- wurtzite AlN (P63mc), C on N's site, charge +1, spin 1, about C1 symmetry, nucleus: Al with 3 N at 1.86 to 1.89 Å and 1 C at 1.97 Å, 1.97 Å from the atom with the most spin: PBEsol on HSE06 geometries (remark: the isotropic part lacks core polarization) a_iso(²⁷Al) -18.4 MHz, ²⁷Al dipolar hyperfine coupling b (A∥ = a_iso + 2b) 1.03 MHz
- corundum (Al₂O₃), As-for-Al substitution, charge -1, spin 1/2, about C3 symmetry, nucleus: Al with 6 O at 1.89 to 1.95 Å, 3.11 Å from the atom with the most spin: HSE06 hybrid DFT (remark: the isotropic part lacks core polarization) a_iso(²⁷Al) -2.01 MHz, ²⁷Al dipolar hyperfine coupling b (A∥ = a_iso + 2b) 0.58 MHz